Simulation summary

Formula & Symmetry & Case & Functional & Remark & Result \\
\hline
dinickel silicide & Pnma, orthorhombic & K in solid solution, Δμ_i ≤ 0 and vacancy E_f ≥ 0 as the only bounds on the rich limits, no limits from other compounds & r²SCAN & this method missed its lab check; this route is in doubt & Q (V_Ni mechanism, equilibrium, Ni-rich, from the most stable site) 4.05 eV; equilibrium activation energy Q for diffusion via Ni vacancies in the Si-rich limit, measured from its lowest-energy site 1.38 eV \\
Ni2Al3 & P-3m1 & dissolved Sn, rich limits set by the pure elements or spontaneous vacancies, ignoring other compounds & PBEsol on r2SCAN geometries & the same calculation in r2SCAN missed its lab check; this route is in doubt & Q (V_Ni mechanism, equilibrium, Ni-rich, from the most stable site) 6.90 eV; equilibrium activation energy Q for diffusion via Al vacancies in the Ni-rich limit, measured from its lowest-energy site 2.62 eV; equilibrium activation energy Q for diffusion via Ni vacancies in the Al-rich limit, measured from its lowest-energy site 2.76 eV; Q (V_Al mechanism, equilibrium, Al-rich, from the most stable site) 3.66 eV \\